First-principles data

We ran PBEsol+DMFT on D019 Ti3Sn (+0.75% uniaxial deformation along [0001]) and found that its maximum PM-phase persistent d-shell moment is 0.262 μ_B, its max. d-shell μ_inst is 1.692 μ_B and its effective mass enhancement is 1.297.
We ran PBEsol+DMFT on FeAlSn in I4mm (+2.25% biaxial strain in the (001) plane, other dimensions held) and found that its maximum PM-phase persistent d-shell moment is 0.980 μ_B, its max. d-shell μ_inst is 1.889 μ_B and its effective mass enhancement is 3.116.
When GdFeO3-type LaTiO3 (+4.5% [010]/[001] shear strain) is calculated with PBEsol+DMFT, the maximum PM-phase persistent d-shell moment is 0.451 μ_B, the max. d-shell μ_inst is 1.352 μ_B and the effective mass enhancement is 1.855.
When SrCaPd2CuGe3 in P1 (-1% uniaxial deformation along [001]) is calculated with PBEsol+DMFT, the maximum PM-phase persistent d-shell moment is 0.019 μ_B, the max. d-shell μ_inst is 0.697 μ_B and the effective mass enhancement is 1.008.